DFT results

Calculations on Al3 As1 Ga2 P4 in Imm2 (at a pressure of 8 GPa) with r²SCAN yield a cell volume per atom of 19.3 A^3/atom. With SCAN, we obtain for Ba2 K1 O6 Re1 in Fm-3m a calculated electronic band gap of 2.26 eV.